Computed values

Within HSE06 hybrid DFT, the B_i defect in zinc-blende GaAs (net charge -1 e) (remark: from a small supercell, whose images affect the defect strongly) is found to have an on-site IFC of B (softest axis) of 11.7 eV/Å², an intermediate principal on-site spring constant k_mid of boron of 15.4 eV/Å² and a maximum principal value of the onsite force-constant tensor Φii of the boron atom of 16.9 eV/Å².